Q: What does LAK on r2SCAN geometries give for an O atom (bonded to 2 In and 2 Ga at 1.91 to 2.58 Å) in indium gallium oxide (amorphous, 1 In per 2 Ga) (quenched structure 4, no defects) (remark: such values missed their lab check; a learned potential made the glass)?
A: The electric quadrupole coupling constant C_Q of the O-17 nucleus is 2.87 MHz.

Task: estimate the HSE06 on r2SCAN geometries result for an O atom (bonded to 1 In and 2 Ga; 2.27 Å from the defect) at an O vacancy holding two H (charge +2; as one H on metal and a hydroxyl; the missing O was bonded to 3 Ga; nearest metals Ga at 1.9 Å, Ga at 2.2 Å, Ga at 2.3 Å, In at 3.5 Å and Ga at 3.7 Å) in indium gallium oxide (amorphous, 1 In per 5 Ga) (remark: such values missed their lab check; a learned potential made the glass).
Answer: electric quadrupole coupling constant C_Q of the O-17 nucleus 5.88 MHz

Q: What does LAK on r2SCAN geometries give for an O atom (bonded to 1 Ga and 3 Zn; 2.87 Å from the defect) at an O vacancy holding one H (charge +1; as H on metal; the missing O was bonded to 2 Ga and 1 Zn; nearest metals Ga at 1.8 Å, Zn at 2.1 Å, Ga at 2.8 Å, Zn at 2.9 Å and Ga at 3.2 Å) in amorphous Ga-Zn oxide (Ga:Zn = 1:1) (remark: such values missed their lab check; a learned potential made the glass; the sign means little, as η is near 1)?
A: The electric quadrupole coupling constant C_Q of the O-17 nucleus is -3.90 MHz.

Q: What does HSE06 on r2SCAN geometries give for an O atom (bonded to 1 In, 1 Ga and 1 Zn; to 1 In, 1 Ga and 2 Zn without the defect; 2.74 Å from the defect) at an O vacancy (charge +2; the missing O was bonded to 3 In; nearest metals In at 2.0 Å, In at 2.3 Å, In at 2.4 Å, Ga at 3.1 Å and Ga at 3.4 Å) in amorphous indium gallium zinc oxide with an atomic ratio of In:Ga:Zn = 3:2:1 (remark: such values missed their lab check; a learned potential made the glass)?
A: The electric quadrupole coupling constant C_Q of the O-17 nucleus is 5.41 MHz.

Q: What does LAK on r2SCAN geometries give for an O atom (bonded to 2 Ga and 1 Zn; 2.69 Å from the defect) at an O vacancy (charge 0; the missing O was bonded to 3 Ga; nearest metals Ga at 1.3 Å, Ga at 1.8 Å, Ga at 2.9 Å, Zn at 3.4 Å and Ga at 3.5 Å) in gallium zinc oxide (amorphous, 2 Ga per 1 Zn) (remark: such values missed their lab check; a learned potential made the glass; includes a lasting rearrangement of the glass; the sign means little, as η is near 1)?
A: The electric quadrupole coupling constant C_Q of the O-17 nucleus is -4.72 MHz.

Q: What does LAK on r2SCAN geometries give for an O atom (bonded to 1 In and 2 Ga; 3.42 Å from the defect) at an O vacancy (charge +2; the missing O was bonded to 2 In and 2 Ga; nearest metals Ga at 2.3 Å, Ga at 2.3 Å, In at 2.4 Å, In at 2.4 Å and In at 3.6 Å) in indium gallium oxide (amorphous, 2 In per 1 Ga) (remark: such values missed their lab check; a learned potential made the glass)?
A: The electric quadrupole coupling constant C_Q of the O-17 nucleus is 5.68 MHz.